First-principles data

Crystal	Symmetry	System	Functional	Remark	Result
m-hafnium dioxide	-	silicon-niobium pair (SiHf–NbHf), net magnetization 2 μB (q = -1), 1 μB (q = -2), metastable geometry for q = -2	HISS	this method missed its lab check	trap level Et − Ev (-/2-) 6.31 eV; trap depth Ec − Et (-/2-) 0.27 eV
4H-carborundum	P63mc, No. 186	fluorine-silicon pair (F_i–Si_C), quasi-cubic (k) C site, total magnetic moment 1 μB for q = +2 and 0 μB for q = +1, metastable configuration for q = +1	HSE06	one charge is never the lowest (negative U)	trap level Et − Ev (2+/+) 0.30 eV; trap depth Ec − Et (2+/+) 2.84 eV
aluminium nitride (AlN)	-	vacancy-magnesium pair (VAl–MgAl), total spin moment of 2 μB in the 0 charge state and 3 μB in the -1 charge state	DD-r2SCAN	the spin is unsure; may be a broken-symmetry spin state	trap level Et − Ev (0/-) 2.15 eV; trap depth Ec − Et (0/-) 4.50 eV
macedonite (lead titanium oxide)	-	substitutional bismuth impurity at the titanium site (BiTi)	DD-RSH-CAM	spin-orbit coupling matters here, and is left out; this method missed its lab check	trap level Et − Ev (+/-) 1.19 eV; trap depth Ec − Et (+/-) 2.67 eV
Al3YN4	Cm, No. 8	substitutional palladium impurity at the yttrium site (PdY), alloy with ordered site occupancies	HSE06	less sure for a partly filled d or f shell; the host's gap may be too narrow	trap level Et − Ev (3+/+) 0.48 eV; trap depth Ec − Et (3+/+) 3.25 eV; trap level Et − Ev (+/0) 1.18 eV; trap depth Ec − Et (+/0) 2.55 eV; trap level Et − Ev (0/-) 1.81 eV; trap depth Ec − Et (0/-) 1.92 eV
beta-Si3N4	P63/m	Ta on Si's site	HSE06	spin-orbit coupling matters here, and is left out; less sure for a partly filled d or f shell; a charge may not be stable; the carriers may be the host's own; the host's gap may be too narrow; this method missed its lab check	trap level Et − Ev (3-/4-) 5.62 eV; trap depth Ec − Et (3-/4-) 0.15 eV
Pb2ZrTiO6	R3m	Ru on Ti's site	HSE06	less sure for a partly filled d or f shell; a charge may not be stable; the host's gap is unsure	trap level Et − Ev (3+/2+) 0.04 eV; trap level Et − Ev (2+/+) 0.15 eV
corundum (aluminium oxide)	-	substitutional copper impurity at the aluminum site (CuAl), total spin moment of 1 μB in the -1 charge state and 0 μB in the -2 charge state	HSE06	-	trap level Et − Ev (-/2-) 5.10 eV; trap depth Ec − Et (-/2-) 3.01 eV
zircon (ZrSiO4)	-	substitutional iron impurity at the silicon site (FeSi)	HSE06	less sure for a partly filled d or f shell; the host's gap may be too narrow; this method missed its lab check	trap level Et − Ev (+/0) 1.15 eV; trap depth Ec − Et (+/0) 5.31 eV; trap level Et − Ev (0/-) 1.81 eV; trap depth Ec − Et (0/-) 4.64 eV; trap level Et − Ev (-/2-) 4.95 eV; trap depth Ec − Et (-/2-) 1.51 eV
gallium(III) antimonide (GaSb)	-	substitutional oxygen impurity at the antimony site (OSb), net magnetization 1 μB (q = 0), 0 μB (q = -1), metastable geometry for q = -1	DD-r2SCAN	one charge is never the lowest (negative U)	trap level Et − Ev (0/-) 0.50 eV; trap depth Ec − Et (0/-) 0.20 eV
ZnMgO2	Pmc21, No. 26	ruthenium interstitial (Ru_i), alloy with ordered site occupancies	r2SCAN with HSE06 band edges	a lower state may be missing; less sure for a partly filled d or f shell; an unsure finite-size correction; a charge may not be stable; the host's gap may be too narrow	trap level Et − Ev (2+/+) 2.91 eV; trap depth Ec − Et (2+/+) 0.96 eV
α-quartz silicon dioxide	P3221, No. 154	vacancy-fluorine pair (VO–FO), net magnetization 1 μB (q = +2), 0 μB (q = +1), metastable geometry for q = +2	r²SCAN	one charge is never the lowest (negative U); the pair isn't bound at some charges; one charge would lose its carrier to a band; this method missed its lab check	trap level Et − Ev (2+/+) -0.71 eV; trap depth Ec − Et (2+/+) 7.32 eV
luzonite AlGa3As4	P-43m, No. 215	substitutional silicon impurity at the arsenic site (SiAs), alloy with ordered site occupancies	r2SCAN with HSE06 band edges	may be too deep; only probably shallow; this method missed its lab check	trap level Et − Ev (0/-) 0.11 eV; trap depth Ec − Et (0/-) 1.56 eV
zinc(II) oxide (ZnO)	-	substitutional arsenic impurity at the oxygen site (AsO), total spin moment of 0 μB in the +3 charge state and 1 μB in the +2 charge state	r²SCAN	it has rearranged away from the named sites; the same atoms are lower as another defect; one charge is never the lowest (negative U); this method missed its lab check	trap level Et − Ev (3+/2+) 0.21 eV; trap depth Ec − Et (3+/2+) 1.05 eV
gallium(III) phosphide (GaP)	-	substitutional molybdenum impurity at the gallium site (MoGa), total spin moment of 2 μB in the +1 charge state and 1 μB in the 0 charge state	r²SCAN	this method missed its lab check	trap level Et − Ev (+/0) 0.74 eV; trap depth Ec − Et (+/0) 1.11 eV
cubic BAs	F-43m	Sc on B's site	G0W0 from r2SCAN + r2SCAN relaxation energies	not converged with the cell's size; less sure for a partly filled d or f shell; a charge may not be stable; not checked against measurements	trap level Et − Ev (2+/+) 0.06 eV
adjacent in-plane (C_Se)2 pair in free-standing monolayer 2H-WSe2	-	-	r2SCAN+rVV10	such values missed their lab check	trap level Et − Ev (0/-) 1.01 eV; trap depth Ec − Et (0/-) 0.69 eV; charge-state transition energy E(0/-1) on the absolute vacuum scale -4.33 eV; trap level Et − Ev (-/2-) 2.02 eV; trap depth Ec − Et (-/2-) -0.32 eV; charge-state transition energy E(-1/-2) on the absolute vacuum scale -3.32 eV
elemental silicon (Si)	-	carbon-antimony pair (C_i–Sb_Si), ground-state structure at each charge state q	r²SCAN	-	trap level Et − Ev (+/0) 0.36 eV; rate of change with pressure of ET − EV for the (+1/0) level -12 meV/GPa; pressure coefficient of EC − ε(+1/0) -6 meV/GPa
beta-gallia	C2/m, No. 12	vacancy-calcium pair (VO–CaGa), Ga site: 4-fold O coordination, mean distance 1.84 Å, O site: 3-fold Ga coordination, mean distance 1.91 Å, net moment 2 μB (q = +3) and 1 μB (q = +2)	r²SCAN	one charge would lose its carrier to a band; this method missed its lab check	trap level Et − Ev (3+/2+) -0.40 eV; trap depth Ec − Et (3+/2+) 3.42 eV
rhombohedral perovskite lanthanum aluminum oxide	-	substitutional vanadium impurity at the aluminum site, total spin moment of 0 μB in the +2 charge state and 1 μB in the +1 charge state	r²SCAN	this method missed its lab check	trap level Et − Ev (2+/+) 1.39 eV; trap depth Ec − Et (2+/+) 3.00 eV
rutile GeO2	P42/mnm	Os on Ge's site, net spin 3 μB at charge +1 and 2 μB at charge 0	HSE06	the spin is unsure	trap level Et − Ev (+/0) 1.69 eV; trap depth Ec − Et (+/0) 2.08 eV
hafnium zirconate (HfZrO4)	Cmmm, No. 65	substitutional lithium impurity at the zirconium site (LiZr)	HSE06	the host's gap may be too narrow	trap level Et − Ev (3+/2+) 0.31 eV; trap depth Ec − Et (3+/2+) 5.05 eV; trap level Et − Ev (2+/+) 1.00 eV; trap depth Ec − Et (2+/+) 4.36 eV; trap level Et − Ev (+/3-) 1.22 eV; trap depth Ec − Et (+/3-) 4.14 eV
Al4Sb3As	P-43m, No. 215	substitutional potassium impurity at the aluminum site (KAl), alloy with ordered site occupancies	DD-RSH-CAM	spin-orbit coupling matters here, and is left out; a charge may not be stable	trap level Et − Ev (0/-) 0.47 eV; trap depth Ec − Et (0/-) 1.00 eV
Si2CN4	Aea2	vanadium (V, which isn't a vacancy) on C's site	DD-RSH-CAM	not converged with the cell's size; less sure for a partly filled d or f shell; the carriers may be the host's own; a charge may not be stable; this method missed its lab check	trap level Et − Ev (2+/+) 1.02 eV; trap depth Ec − Et (2+/+) 6.44 eV